Calculations on Ba2Cu2TeSF2 (P4mm, no. 99) with DFT (r2SCAN) (remark: has imaginary modes) yield a most imaginary phonon frequency of -32 cm-1, a highest phonon frequency of 352 cm-1 and a highest longitudinal phonon frequency at gamma of 352 cm-1.

With r²SCAN+rVV10, we obtain for BaAs2F8 (C2/m, no. 12) (remark: has imaginary modes) a most imaginary phonon frequency of -29 cm-1, a highest phonon frequency of 688 cm-1 and a highest longitudinal phonon frequency at gamma of 682 cm-1.

With r²SCAN+U, we obtain for Mn(SO4)F (C2/c, no. 15) (remark: has imaginary modes) a most imaginary phonon frequency of -300 cm-1.

Calculations on Rb2SrCr2O8 (R-3m, no. 166) with DFT (r2SCAN) (remark: has imaginary modes) yield a most imaginary phonon frequency of -61 cm-1, a highest phonon frequency of 1017 cm-1 and a highest longitudinal phonon frequency at gamma of 1017 cm-1.

Calculations on Ca2SnO4 (P42/ncm) with DFT (r2SCAN) (remark: has imaginary modes) yield a most imaginary phonon frequency of -124 cm-1 and a highest phonon frequency of 783 cm-1.

With DFT (r2SCAN), we obtain for LaSc(BO3)2 (R-3, no. 148) (remark: has imaginary modes) a most imaginary phonon frequency of -46 cm-1, a highest phonon frequency of 1372 cm-1 and a highest longitudinal phonon frequency at gamma of 1372 cm-1.

With DFT (r2SCAN), we obtain for Pt3Si4 (C2/m, no. 12) (remark: has imaginary modes) a most imaginary phonon frequency of -38 cm-1 and a highest phonon frequency of 432 cm-1.

With DFT (r2SCAN), we obtain for Cs2Cu3SnF12 (R-3m, no. 166) (remark: has imaginary modes) a most imaginary phonon frequency of -27 cm-1, a highest phonon frequency of 603 cm-1 and a highest longitudinal phonon frequency at gamma of 599 cm-1.

With DFT (r2SCAN), we obtain for AgRh(SO4)2 (C2/m, no. 12) (remark: has imaginary modes) a most imaginary phonon frequency of -35 cm-1 and a highest phonon frequency of 1270 cm-1.

Calculations on LiBeB14 (Imma, no. 74) with DFT (r2SCAN) (remark: has imaginary modes) yield a most imaginary phonon frequency of -215 cm-1 and a highest phonon frequency of 1123 cm-1.

With DFT (r2SCAN), we obtain for LaBiCu2O2Te2 (P4mm) (remark: has imaginary modes) a most imaginary phonon frequency of -21 cm-1.

With r²SCAN+U, we obtain for orthorhombic La2CoO4 (remark: has imaginary modes) a most imaginary phonon frequency of -35 cm-1 and a highest phonon frequency of 686 cm-1.